Computed values

Within Boltzmann equation in the hybrid HSE06, LiFePO4 (Pnma) (temperature: 300) is found to have a mean width of the phonons, as a share of their frequency, at 300 K by the Boltzmann equation in HSE06 of 5.94 % and a share of the lattice thermal conductivity that is tunnelling between modes at 300 K by the Boltzmann equation in HSE06 of 20.84 %.

Within Boltzmann equation in the hybrid HSE06, SrIn2As2 (P63/mmc) (temperature: 300) is found to have a mean width of the phonons, as a share of their frequency, at 300 K by the Boltzmann equation in HSE06 of 0.99 %.

NaSbTe2 (R-3m) was studied in Boltzmann equation in the hybrid HSE06, where its mean width of the phonons, as a share of their frequency, at 300 K by the Boltzmann equation in HSE06 equals 19.36 %.

Within Boltzmann equation in the hybrid HSE06, zircon GdVO4 (temperature: 300) is found to have a mean width of the phonons, as a share of their frequency, at 300 K by the Boltzmann equation in HSE06 of 1.91 % and a share of the lattice thermal conductivity that is tunnelling between modes at 300 K by the Boltzmann equation in HSE06 of 4.96 %.